Calculated properties

When monoclinic HfO2 (P21/c) (-2.25% (001) biaxial strain, out-of-plane dimension fixed) is calculated with r2SCAN, the nearest-neighbor distance averaged over all atoms is 2.033 Å, the minimum distance from O to its nearest neighbors is 2.003 Å and the longest O bond length in the first coordination shell is 2.212 Å.
When Ga2AlPAs2 (Imm2) is calculated with GW (G0W0 from PBEsol), the theoretical minimum direct band gap is 1.964 eV.
When orthorhombic indium niobium oxide (InNbO4) (Cmmm) is calculated with PBEsol, the lowest zone-centre optic mode frequency (negative when imaginary) is -88.82 1/cm.
We ran PET-OMat-S (machine-learned potential) on tetragonal Pd-Hg-Pb compound PdHgPb4 (I422) and found that its G_H is 12.31 GPa, its Young's modulus (Voigt–Reuss–Hill average) is 33.97 GPa, its elastic stiffness constant C11 is 71.80 GPa, its elastic stiffness constant C12 is 48.29 GPa, its elastic stiffness constant C13 is 22.96 GPa and its elastic stiffness constant C33 is 90.17 GPa.